bare Ir(111), surface Ir atom (bonded to 9 Ir, and to C of the adsorbate; 0.1 Å above the adsorbate-free surface's top heavy atom; one of 3 alike) beside intact adsorbed dicobalt hexacarbonyl tert-butylacetylene, coverage 0.63 per nm²
functional: PBEsol ΔSCF on r2SCAN+rVV10 geometries
remark: its lab check passed, but had no case like this; partly dissociated, with a bond stretched by over 18%; at best metastable, as a reacted form is lower
Ir 4f7/2 BE (vs. EF, one-point calibration to experiment): 60.74 eV
Ir 4f7/2 binding energy shift relative to the substrate peak: -0.07 eV